Calculated properties

According to ωB97M-V/SMD//B3LYP-D4 with no outer waters and a literature proton hydration energy, the acid dissociation [In(C6H5O2)(H2O)5]²⁺ ⇌ [In(C6H4O2)(H2O)4]⁺ + H2O + H⁺ in water (ligand, in any protonation state: catecholate) (remark: this method missed its lab check; the method's mean absolute error on like measurements is 4.1 log units) has a pK_a at 25 °C of -4.3 and a standard free energy of reaction (ΔG°_r, 25 °C) of -24.4 kJ mol⁻¹.
According to r2SCAN+rVV10 with PBEsol's Born charges and ε∞, rutile-type TiO2 with 1 Ga and 1 P substituted on the Ti sublattice per 8-formula-unit cell (lowest-energy configuration found, relaxed at zero stress, space group Cm, ideal rutile axes a ≤ b, single domain, clamped, 0 K) (remark: this method missed its lab check; a very soft mode makes the permittivity uncertain along one axis; functionals give different space groups; the cell is polar, so this may be a frozen ferroelectric's response; undoped rutile TiO2 comes out much too soft) has a minimum eigenvalue of the total (electronic + ionic) dielectric tensor of 66.8, an intermediate principal value of the static permittivity tensor of 73.5 and a largest principal component of the total (electronic + ionic) static dielectric tensor of 167.
According to r2SCAN+rVV10, the reaction CH2CH(CH3)2* → H* + CH2C(CH3)2(g) (β-hydride elimination; the group's β H atom goes to the Si atom that bore the alkyl) at the two atoms of one dimer (Si-CH2CH(CH3)2 and Si-H) on otherwise H-terminated Si(001)-(2×1) (lateral cell size 2.36 nm²) has a zero-point correction to the activation barrier of -0.17 eV and a zero-point correction to the reaction energy (to the separated products) of -0.17 eV.
At the r²SCAN level, an O atom (bonded to 2 In and 2 Ga; to 1 In and 2 Ga without the defect; 3.85 Å from the defect) at an O vacancy (charge 0; the missing O was bonded to 2 Ga and 1 Zn; nearest metals Ga at 1.1 Å, Zn at 2.1 Å, Ga at 2.8 Å, Ga at 3.0 Å and Ga at 3.2 Å) in amorphous InGaZnO4 (a-InGaZnO4) (remark: such values missed their lab check; a learned potential made the glass) shows an electric quadrupole coupling constant C_Q of the O-17 nucleus of -4.04 MHz and a quadrupole asymmetry parameter η of 0.87.